[r2SCAN meta-GGA] MoGa (P4/nmm): unscreened Drude plasma energy = 4.74 eV, lowest bare plasma energy over all polarisations = 3.36 eV, lowest-energy plasmon = 18.90 eV, solar absorptance of an opaque sample = 47 %, visible light transmission (VLT) through a 10 nm film = 17 %, width of the photon-energy range with hyperbolic dispersion = 0.00 eV
[HSE06 hybrid DFT] Nb₂YCaO₇ (Imma): computed direct band gap = 1.29 eV
[r2SCAN meta-GGA] Ta2Ni9Sn (P4/mmm) (remark: metallic, and in good metals electrons carry most of the heat): ratio of bulk to shear moduli (K/G) = 2.46, longitudinal wave velocity = 5.37 km s⁻¹, speed of sound (transverse waves) = 2.76 km s⁻¹, mean acoustic wave velocity = 3.09 km s⁻¹, θD = 399 K, minimal lattice thermal conductivity (k_min) = 1.1 W m⁻¹ K⁻¹
[r2SCAN meta-GGA] Ir₂ZnBa₄O₁₀ (Cmc2₁): energy separation to the next valence band of the same spin = 0.00 eV
[r²SCAN+rVV10] Au₃PtBa₂Sb₄ (P4̄m2): average interband dielectric loss factor ε″ over the 800–2500 nm band = 32
[r2SCAN meta-GGA] Cu2RhSe2S (C2/m): average interband dielectric loss factor ε″ over the 800–2500 nm band = 20
[r2SCAN meta-GGA] Ga₄Rh₂Ba₃ (C2/m): width of the photon-energy range with hyperbolic dispersion = 0.00 eV, average interband dielectric loss factor ε″ over the 800–2500 nm band = 33
[r2SCAN meta-GGA] Ti₂PbO₅ (Pmmn): hole effective mass along c = 1.4 m_0, hole effective mass along a = 1.9 m_0, effective hole mass parallel to b = 2.6 m_0
[r²SCAN+rVV10] YTlOSe (P4/nmm): heat of formation = -2.3 eV per atom
[r²SCAN shifted to the HSE06 gap] SnPbRb₂O₄ (Pmn2₁): static refractive index n(0) = 1.87, high-frequency relative permittivity = 3.50, real part of the complex refractive index at 589 nm = 1.94, long-wavelength Δn = 0.098, Δn(589 nm) = 0.138, νd = 15
[r2SCAN meta-GGA] Zn₅Se₄S (R3m): 11 component of the elastic stiffness tensor in Voigt notation = 117 GPa, 12 component of the elastic stiffness tensor in Voigt notation = 46.6 GPa, 13 component of the elastic stiffness tensor in Voigt notation = 39.0 GPa, 33 component of the elastic stiffness tensor in Voigt notation = 125 GPa, 44 component of the elastic stiffness tensor in Voigt notation = 27.0 GPa, 14 component of the elastic stiffness tensor in Voigt notation = -11.2 GPa
[r²SCAN+U] PuNaK₂Cl₆ (P2₁/c): convex hull distance ΔE_hull = 23 meV atom⁻¹, crystallographic density Dx = 3.17 g/cm3
[r2SCAN meta-GGA] Tc₂H (P3̄m1): average net Bader charge per Tc atom = 0.17 e, average net Bader charge per H atom = -0.35 e
[r2SCAN meta-GGA] CoFe₃V₁₂ (Pmmm): highest spin moment in any atom-centred sphere = 1.59 μ_B
[r2SCAN meta-GGA] T′-CuLa₂O₄: ratio of bulk to shear moduli (K/G) = 2.14, longitudinal wave velocity = 5.81 km s⁻¹, speed of sound (transverse waves) = 3.11 km s⁻¹, mean acoustic wave velocity = 3.48 km s⁻¹, θD = 426 K, minimal lattice thermal conductivity (k_min) = 1.1 W m⁻¹ K⁻¹ [lab value: CuLa2O4 (Cmce): transverse speed of sound = 2.84 km/s (ceramic); CuLa2O4 (orthorhombic, Cmce): longitudinal speed of sound = 5.05 km/s (single crystal, average derived from single-crystal elastic constants, resonant ultrasound); CuLa2O4 (phase not stated): Debye temperature = 385 K (calorimetric, nonsuperconducting)]
[r2SCAN meta-GGA] lacunar spinel V₄AlS₈ (F4̄3m): total magnetic moment per atom = 0.4 μ_B/atom
[r2SCAN meta-GGA] Cu₄MgLa₂Si₃ (P4̄m2): ρλ along the worst axis = 24.8 ×10⁻¹⁶ Ω m²
[r2SCAN meta-GGA] AlNi₁₄Fe (Amm2): minimum iron–nickel bond distance d_min = 2.46 Å, shortest Ni–Ni bond length = 2.46 Å, minimum nickel–aluminum bond distance d_min = 2.47 Å
[r²SCAN shifted to the HSE06 gap] Mg2CoCr3S8 (R-3m): refractive index for 589 nm light polarised normal to the c axis = 2.89, refractive index at 589 nm for light polarized along c = 3.00
[r²SCAN shifted to the HSE06 gap] Pt₄PbSr₄O₁₁ (P1̄): computed onset–gap separation (E_onset − E_gap) = 0.43 eV, direct absorption onset at α = 10 μm⁻¹ = 2.78 eV, direct-transition absorption coefficient α(589 nm) = 0.57 per μm, ideal solar cell efficiency for a 0.5 μm thick absorber with direct absorption only = 16.6 %
[r2SCAN meta-GGA] Zn₂Ca₅ (C2/c): minimum calcium–zinc bond distance d_min = 3.05 Å
[r²SCAN shifted to the HSE06 gap] Cr₃RbS₅ (C2/m): computed onset–gap separation (E_onset − E_gap) = 0.45 eV, direct absorption onset at α = 10 μm⁻¹ = 2.71 eV, direct-transition absorption coefficient α(589 nm) = 0.00 per μm, ideal solar cell efficiency for a 0.5 μm thick absorber with direct absorption only = 9.8 %
[r2SCAN meta-GGA] Pd₃Mg₂Y (P4/mmm): cell volume per atom = 18 Å³/atom
[r2SCAN meta-GGA] Ni3In2S2 (R-3m): unscreened Drude plasma energy = 3.23 eV, lowest bare plasma energy over all polarisations = 2.37 eV, solar absorptance of an opaque sample = 52 %, visible light transmission (VLT) through a 10 nm film = 36 %, average interband dielectric loss factor ε″ over the 800–2500 nm band = 18